We ran DFT-LDA on AlCu$_{3}$Ag$_{4}$ (I4/mmm) (in the Pt$_{4}$Cu$_{3}$Al lattice) and found that its density of states within about 0.2 eV of the Fermi energy is 0.303 states/eV per atom.
We ran HSE03 on Cu$_{4}$KS$_{3}$ (P4/mmm) (+2% equibiaxial strain in (001)) (remark: doubtful: the k-mesh, or the interpolation on it, may be too coarse) and found that its density of states within about 0.2 eV of the Fermi energy is 0.392 states/eV per atom.
When BiNiNb$_{2}$ (P2$_{1}$/m) is calculated with DFT (PBEsol), the density of states within about 0.2 eV of the Fermi energy is 0.835 states/eV per atom.
We ran r2SCAN meta-GGA on SnNi$_{2}$La$_{2}$SiC$_{2}$ (P4mm) and found that its density of states within about 0.2 eV of the Fermi energy is 0.443 states/eV per atom, its Voigt–Reuss–Hill shear modulus is 49.09 GPa, its Young's modulus E in the Hill approximation is 128.8 GPa, its C$_{11}$ is 169.3 GPa, its C$_{12}$ is 82.37 GPa and its C$_{13}$ is 85.04 GPa.